Calculated properties

formula  case  theory  largest Cl-W-Cl angle [degrees]
gaseous WCl5(AsH3)  name: (arsine)pentachlorotungsten  ωB97X-D3(BJ)  175
gaseous WEtCl5  name: pentachloro(ethyl)tungsten  ωB97X-D3(BJ)  173
gaseous W(tBu)Cl5  name: (tert-butyl)pentachlorotungsten  ωB97X-D3(BJ)  169
gaseous W(tBu)Cl5⁻  doublet, anion of: (tert-butyl)pentachlorotungsten  ωB97X-D3(BJ)  174
gaseous WCl4Br⁻  triplet, anion of: bromotetrachlorotungsten  ωB97X-D3(BJ)  120